{"formula": "perovskite BaZrO3 with 1 Nb for Zr and 1 N for O in 8 formula units", "case": "lowest arrangement found, stress-free, space group P4, pseudocubic axes a ≤ b ≤ c", "xc": "DFT-PBEsol", "remark": "the same calculation in r2SCAN+rVV10 missed its lab check", "soft-mode wavenumber along a [cm⁻¹]": 100, "soft-mode frequency ωs in the b direction [cm⁻¹]": 100, "soft-mode frequency ωs in the c direction [cm⁻¹]": 117, "soft-mode fraction of the ionic dielectric tensor component ε_ion,aa": 0.26, "Δε_soft/ε_ion along b": 0.26, "Δε_soft/ε_ion along c": 0.34}
{"formula": "Ru2Si", "sg": "Pnma, no. 62", "case": "off-center N_Si", "xc": "DFT (r2SCAN)", "relaxation volume V_rel calculated with a supercell of 192 lattice sites [Å³]": -0.3, "minimum interatomic distance between the defect atom and Ru [Å]": 1.98, "Δr(N), displacement of the defect atom from the site centre [Å]": 1.28}
{"formula": "β-Si3N4(0001) with 6.0 × 10^14 cm⁻² NH2 and 6.0 × 10^14 cm⁻² NH", "case": "etch step (*N)SiF3 + CF4(g) → *N(CF3) + SiF4(g) (CF4 breaking the last Si-N back bond; once the site has reacted with 2 HF; the site also has a dative bond), surface area of 1.50 nm² per cell", "xc": "RPBE//r2SCAN+rVV10", "remark": "not checked against measurements; the reference surface relaxed to a lower form", "reactant adsorption energy before reaction (negative means binding) [eV]": 0.15, "reaction energy ΔE = E(separated products) − E(separated reactants) [eV]": -0.30}
{"formula": "an O vacancy near the interface of SiO2 on the polar faces of 4H-SiC", "case": "1.2 Å into the amorphous SiO2 from interface 2, the C face, (000-1), of 4H-SiC against SiO2, total charge 0, reaction: Si-Si + H2O → Si-OH + H-Si", "xc": "HISS", "remark": "one path at one site in one model; the top is that of the reactants' approach, before the bond breaks; the bond breaks after this top; not checked against measurements", "ΔETS vs. neutral site + H2O(g) [eV]": -0.29}
{"formula": "Ru(0001) with 1 ML of H in fcc sites", "case": "C atom (in a molecule with no bond to the surface; bonded to 3 H and C; one of 2 alike) of intact adsorbed Ru(EtCp)2, coverage 0.99 × 10¹⁴ cm⁻²", "xc": "PBEsol ΔSCF on r2SCAN+rVV10 geometries", "remark": "its lab check passed, but had no case like this", "C 1s core-level binding energy (CLBE, Fermi-level reference, aligned to one measured peak) [eV]": 284.18}
{"formula": "α-cristobalite SiO2(101) surface with 4.9 single silanol groups per nm²", "case": "C atom (in C6H8Ir; bonded to H, 2 C and Ir; one of 4 alike) of the adsorbed product of the step O-H* + Ir(MeCp)(chd) → O-Ir(chd)* + MeCpH (chd = 1,3-cyclohexadiene), coverage 0.61 × 10¹⁴ cm⁻²", "xc": "HSE06 ΔSCF on r2SCAN+rVV10 geometries", "remark": "not checked against measurements; the product may have lower forms", "core-level C 1s binding-energy shift (relative to C bonded to H, 2 C and Ir in gaseous Ir(MeCp)(chd), a mean over 2 such atoms) [eV]": 0.71}
{"formula": "baddeleyite-type hafnium oxide", "case": "substitutional Ba impurity at the Hf site next to a substitutional C impurity at the O site, charge +2, on the O site with 3 Hf at 2.04 to 2.14 Å, atom: Ba with 8 O at 2.36 to 3.18 Å, part of the defect", "xc": "PBEsol ΔSCF on r2SCAN geometries", "remark": "such values missed their lab check, which had only other elements", "Ba 3d BE shift referenced to the barium-on-hafnium defect with charge -2 [eV]": 1.96}
{"formula": "amorphous In-Zn-O with In:Zn = 1:1", "case": "O atom (bonded to 2 In and 2 Zn; 3.38 Å from the defect) at interstitial H (charge -1; as a hydroxyl; nearest metals In at 2.2 Å, Zn at 2.3 Å, Zn at 2.3 Å, Zn at 2.5 Å and Zn at 2.8 Å)", "xc": "DFT (r2SCAN)", "remark": "such values missed their lab check; a learned potential made the glass; it may ionize in a larger cell; metals trap two of the electrons, and in HSE06 such forms are almost never as stable as charge +1", "C_Q (e²qQ/h) of ¹⁷O [MHz]": 3.17, "quadrupole asymmetry parameter η": 0.45}
{"formula": "SiH4 on Si-terminated Mo3Si(110) with 17.7 preadsorbed Si atoms per nm²", "case": "in-plane cell area 1.35 nm²", "xc": "rev-vdW-DF2", "remark": "the search may have missed a lower arrangement of the layer", "r_max(Si–H), adsorbate-internal bonds [Å]": 1.50}
{"formula": "the aqueous cleavage of the Si-Si bond of SiH(OSiH3)(SiH3)-SiH3 (a cluster model of silicon's native oxide) by acid hydrolysis with H3O⁺", "case": "3 further explicit waters, etchant at 1 mol/L, direct path with no adduct", "xc": "PBE0-D3(BJ)/SMD//B3LYP-D4", "remark": "this method missed its lab check; probably too high, as the hydronium must stay beside the bond", "Gibbs free energy of the reactant complex relative to the separated reactants at 25 °C [kJ/mol]": 36.9, "free energy of activation (ΔG‡) measured from the separate reactants for Si-Si bond rupture accompanied by Si-O bond formation and 2 hydrogen transfers at 25 °C [kJ/mol]": 161.0, "Gibbs free energy of the product complex relative to the separated reactants at 25 °C [kJ/mol]": -33.8}
{"formula": "gas-phase ligand exchange SiH2(OCH3)2 + SiH4 → SiH3OCH3 + SiH3OCH3", "xc": "transition-state theory with Eckart tunneling on ωB97M-V//ωB97X-D3(BJ)", "remark": "not checked against measurements; part of the path wasn't followed, so the barrier may be higher", "common logarithm of the high-pressure limiting rate coefficient in cm³ molecule⁻¹ s⁻¹ at 100 °C": -28.8, "common logarithm of the high-pressure limiting rate coefficient in cm³ molecule⁻¹ s⁻¹ at 200 °C": -25.6, "common logarithm of the high-pressure limiting rate coefficient in cm³ molecule⁻¹ s⁻¹ at 300 °C": -23.4, "common logarithm of the high-pressure limiting rate coefficient in cm³ molecule⁻¹ s⁻¹ at 400 °C": -21.9}
{"formula": "SiH2Cl2/CoSi(100) (Co/Si termination, Cp precoverage 1.9 nm⁻²)", "case": "in-plane cell area 1.56 nm²", "xc": "rev-vdW-DF2", "remark": "this method missed its lab check on clean surfaces", "Ead (negative = bound) [eV]": -1.87}
{"formula": "InGaZnO4 (amorphous, quench rate = 3 K/ps)", "case": "In atom (bonded to 6 O; 3.88 Å from the defect) at an O vacancy holding two H (charge 0; as two H on metals; the missing O was bonded to 2 In and 2 Zn; nearest metals In at 2.0 Å, Zn at 2.0 Å, Zn at 2.2 Å, In at 2.7 Å and Ga at 3.3 Å)", "xc": "HSE06 on r2SCAN geometries", "remark": "such values missed their lab check, which had only other elements; a learned potential made the glass; the sign means little, as η is near 1", "indium-115 quadrupolar coupling C_Q [MHz]": 130}
{"formula": "Rh on Zr's site in amorphous ZrB2", "case": "mean over sites", "xc": "PBEsol on r2SCAN geometries", "remark": "not checked against measurements; a learned potential made the glass; some hops differ from the host atom's; sites were chosen for an easy hop of the host's atom", "solute–vacancy binding energy for an adjacent Zr vacancy (positive = attraction) [eV]": 0.09, "vacancy-mechanism activation energy referenced to Zr self-diffusion, ΔEm − Eb with Eb positive for attraction [eV]": 0.24}
{"formula": "amorphous In-Ga-O with In:Ga = 1:2", "case": "O atom (neighbours Ga at 1.84 Å (which has 5 O), Ga at 1.85 Å (4 O), In at 2.15 Å (6 O)), sample 7, generated by quenching, no defect introduced, smeared by 1 eV, energy axis anchored to the peak position measured for ZnO", "xc": "r2SCAN with half a core hole", "remark": "such values missed their lab check; a learned potential made the glass", "oxygen K-edge photoabsorption onset (defined by σ reaching 0.25 Mb) [eV]": 532.75, "centre of gravity of the oxygen K-edge X-ray absorption spectrum over 528–548 eV [eV]": 539.06, "photon energy of the 1st of 3 absorption maxima at the oxygen K edge [eV]": 534.6, "photon energy of O K-edge absorption peak 2 of 3 [eV]": 537.6, "energy of the 3rd of 3 peaks in the O K-edge XAS spectrum [eV]": 541.3}
{"formula": "cubic yttrium oxide", "case": "substitutional Sn impurity at the Y site, Y site surrounded by 6 O atoms averaging 2.28 Å away, m_tot(q = +1) = 0 μB, m_tot(q = 0) = 1 μB", "xc": "DD-r2SCAN", "remark": "one charge is never the lowest (negative U)", "mass-weighted structural difference ΔQ = (Σ mi ΔR_i²)^½ between charge states +1 and 0 [amu^½ Å]": 2.58, "largest atomic displacement between the +1 and 0 charge states [Å]": 0.31}
{"formula": "an As dangling bond (backed by one Al, one Ga and one In) near the interface of Al2O3 on As-terminated In0.5Ga0.5As(001)", "case": "1.1 Å into the In0.5Ga0.5As from interface 1, the upper As-terminated (001) face of In0.5Ga0.5As against Al2O3, total charge 0, reaction: among the atoms of As• + NH3, a step that breaks As-As and N-H and forms As-H and As-N", "xc": "HSE06 + transition-state theory with a kT/h prefactor", "remark": "one path at one site in one model; a more direct path may be much lower; an end point may not be fully relaxed; not checked against measurements", "log10(kf/s⁻¹) with zero-point energy correction at 125 °C": -1.0, "log10(kf/s⁻¹) with zero-point energy correction at 400 °C": 4.9, "log10 of the ZPE-corrected reverse rate constant in s⁻¹ at 125 °C": 6.8, "log10 of the ZPE-corrected reverse rate constant in s⁻¹ at 400 °C": 9.5}
{"formula": "elementary step CH3CH2OH* → CH2CH2OH* + H* on C6H6-covered Mo(110) with 1.7 preadsorbed C6H6 per nm²", "case": "in-plane cell area 1.75 nm²", "xc": "harmonic transition-state theory on rev-vdW-DF2", "remark": "this method missed its lab check on clean surfaces' barriers", "decadic logarithm of the forward rate coefficient in s⁻¹ at 200 °C": 6.5, "decadic logarithm of the forward rate coefficient in s⁻¹ at 300 °C": 7.5, "decadic logarithm of the forward rate coefficient in s⁻¹ at 400 °C": 8.2, "log10(k_rev/s⁻¹) at 300 °C, per site at unit coverages": 2.5}
{"formula": "alpha-alumina", "case": "substitutional Ni impurity at the Al site, charge 0, spin 1/2, about C1 symmetry, nucleus: Ni with 6 O at 1.87 to 2.01 Å, part of the defect and with the most spin", "xc": "PBEsol on HSE06 geometries", "remark": "not checked against measurements", "nuclear quadrupole coupling constant e²qQ/h of ⁶¹Ni [MHz]": 51.1}
{"formula": "Er-substituted polar orthorhombic ZrO2 with Er on 6.25% of cation sites and 1.56% of the O sites vacant to compensate it", "case": "(111) thin film, in-plane biaxial strain +2%, one Zr30Er2O63 quasirandom supercell, homogeneous ferroelectric switching along the polar/spacer layer-exchange path", "xc": "r2SCAN+rVV10", "remark": "this method missed its lab check; real films switch at far lower fields", "homogeneous-switching coercive field from the path's steepest slope, forward [MV/cm]": 5.0, "intrinsic coercive field from the maximum slope of the switching path, backward [MV/cm]": 3.2}
{"formula": "GaAlSb2", "sg": "P-4m2, no. 115", "case": "substitutional Gd impurity at the Al site, chemically ordered alloy", "xc": "r2SCAN+rVV10", "nearest-neighbour distance dNN of Gd (neighbour: Ga), charge 0 [Å]": 2.96, "Gd dopant offset from the lattice site at q = 0 [Å]": 2.31}
{"formula": "HZO", "sg": "Pc, no. 7", "case": "substitutional W impurity at the Hf site next to the O self-interstitial, polar orthorhombic phase, Hf and Zr in alternate (001) planes, charge -1, spin 1/2, about C1 symmetry, nucleus: W with 7 O at 1.85 to 2.24 Å, part of the defect and with the most spin", "xc": "r2SCAN on HSE06 geometries", "net spin within the atom's Voronoi cell [electrons]": 0.744}
{"formula": "monoclinic ZrO2", "sg": "P21/c", "case": "Ga on Zr's site next to a vacancy of O, charge 0, spin 1/2, on the O site with 3 Zr at a mean 2.09 Å, about C1 symmetry, nucleus: Zr with 6 O at 2.04 to 2.28 Å, 3.48 Å from the atom with the most spin", "xc": "DD-PBE0 on HSE06 geometries", "remark": "hardly checked against measurements for such a metal; this charge is never the stable one; much of the isotropic part may be the PAW potential's error; the isotropic part is numerically unsure by about 3 MHz; the orbital term is left out, and may be large; the isotropic part lacks core polarization", "⁹¹Zr Fermi contact term A_iso [MHz]": -43.8}
{"formula": "amorphous Ga-Zn-O with Ga:Zn = 1:5", "case": "Zn atom (bonded to 3 O and 1 H; to 4 O without the defect; 1.85 Å from the defect) at an O vacancy holding one H (charge +1; as H on metal; the missing O was bonded to 4 Zn; nearest metals Zn at 1.6 Å, Zn at 2.0 Å, Zn at 2.1 Å, Zn at 2.9 Å and Zn at 3.5 Å)", "xc": "DFT (r2SCAN)", "remark": "not checked against measurements; a learned potential made the glass; without the cell's charged background, about 0.2 eV higher per unit of positive charge; with the core hole its sign may differ", "initial-state Zn 1s core-level binding energy shift relative to the Zn average in the defect-free film [eV]": 0.58, "initial-state Zn 1s core-level binding energy shift relative to the same atom in the defect-free structure [eV]": 0.82}
{"formula": "a-In–Ga–Zn–O with cation ratio In:Ga:Zn = 2:3:1", "case": "O atom (bonded to 2 Ga and 1 Zn; 3.06 Å from the defect) at an O vacancy with one H 3.9 Å away (charge -1; as H on metal; the missing O was bonded to 1 In, 2 Ga and 1 Zn; the metals nearest to the vacant site are Zn at 1.5 Å, Ga at 1.8 Å, Ga at 2.1 Å, Zn at 2.6 Å and In at 3.6 Å)", "xc": "DFT (r2SCAN)", "remark": "such values missed their lab check; a learned potential made the glass; metals trap two of the electrons, and in HSE06 such forms are almost never as stable as charge +1", "C_Q (e²qQ/h) of ¹⁷O [MHz]": 5.10, "quadrupole asymmetry parameter η": 0.38}
{"formula": "OH- and H-passivated Si(100)-2×1 (one of each per dimer, OH lining one side of the row and H the other)", "case": "surface O atom (bonded to H and Si, and to Sn of the adsorbate; donating an H bond to O; level with the adsorbate-free surface's top heavy atom) beside intact adsorbed SnCl4, coverage 0.85 × 10¹⁴ cm⁻²", "xc": "r2SCAN+rVV10", "remark": "the surface is metastable, as it has a lower form; at best metastable, as a reacted form is lower", "O-H bond distance [Å]": 0.98, "O-Si bond distance [Å]": 1.73, "interatomic distance of the O-Sn bond (substrate to adsorbate) [Å]": 2.26, "H···A contact length of the donated hydrogen bond (A = O) [Å]": 1.96}
{"formula": "monoclinic (P21/c) ZrO2 with Ca on 3.12% of the cation sites and W on 3.12% of the cation sites", "case": "stress-free, one quasi-random Zr30CaWO64 cell", "xc": "hybrid DFT (HSE06)", "remark": "not checked against measurements", "⟨ε∞⟩": 4.53}
{"formula": "reaction [CH3][N]1[Si]2[N]([CH3])[C]12[CH3]* → cyclo[C(CH3)N(CH3)SiN(CH3)]* on Ni/Si-terminated NiSi(010) (axes b < a < c)", "xc": "harmonic transition-state theory on r2SCAN+rVV10//rev-vdW-DF2", "remark": "the same calculation in rev-vdW-DF2 missed its lab check on barriers; further bonds break past the saddle", "decadic logarithm of the forward rate coefficient in s⁻¹ at 200 °C": 8.7, "decadic logarithm of the forward rate coefficient in s⁻¹ at 300 °C": 9.3, "decadic logarithm of the forward rate coefficient in s⁻¹ at 400 °C": 9.7, "300 °C reverse rate constant, log10(k/s⁻¹)": 12.0}
{"formula": "wurtzite GaN", "sg": "P63mc", "case": "Zn on Ga's site next to interstitial Li, charge 0, atom: Li with 5 N at 1.93 to 2.50 Å, 1 Zn at 2.24 Å and 5 Ga at 2.32 to 2.50 Å, part of the defect", "xc": "PBEsol ΔSCF on r2SCAN geometries", "remark": "such values missed their lab check, which had only other elements", "Li 1s BE shift referenced to the lithium-on-gallium defect with charge -2 [eV]": 3.20}
{"formula": "short-circuited TaN(111)/Hf0.5Zr0.5O2(001)/TaN(111) capacitor with a polar Pca2_1 film and Ta-terminated electrodes", "case": "8 cation planes thick, ordered alloy, rock-salt TaN strained to fit the film, abrupt single-domain model, polarization counted from cubic fluorite, with 1/2 H added for each outermost cation at its top interface, at the top electrode", "xc": "PBEsol on r2SCAN+rVV10 geometries", "remark": "the same calculation in r2SCAN+rVV10 missed its lab check; an electrode reconstructed; includes any change in the interface's bonding", "switching-induced shift of the electron injection barrier (P away from minus toward the electrode) [eV]": -0.12}
{"formula": "4H-silicon carbide", "case": "substitutional F impurity at the C site next to a substitutional Ti impurity at the Si site, 4H polytype, charge 0, spin 1/2, on the hexagonal site of Si and the quasi-cubic site of C, about Cs symmetry, nucleus: F with 1 Si at 1.62 Å and 1 Ti at 2.02 Å, part of the defect, 2.02 Å from the atom with the most spin", "xc": "PBEsol on HSE06 geometries", "remark": "in a test radical the isotropic part was over 25% off the all-electron value", "isotropic ¹⁹F hyperfine coupling constant [MHz]": 13.5, "axial component b of the fluorine-19 hyperfine interaction (A∥ = a_iso + 2b) [MHz]": 67.3}
{"formula": "interstitial O near the interface of Al2O3 on Ge(001)", "case": "6.7 Å into the Ge from interface 2, the lower (001) face of Ge against Al2O3, bonded to 2 Ge at charge 0", "xc": "TASK", "remark": "one site in one model; shallow levels aren't counted", "thermodynamically stable charge state across the entire band gap of Ge [e]": 0.00}